Calculated properties

optB88-vdW on rev-vdW-DF2 geometries gives an ordered monolayer of the thiol C10H5F17S (R-SH → RS* + ½ H2, R = 1H,1H,2H,2H-perfluorodecyl) on clean copper (111) surface (molecules packed at 3.04 per nm², 1 to a cell) (remark: not checked against measurements; noisy by about 0.05 eV) a work function of the uncoated surface of 5.06 eV.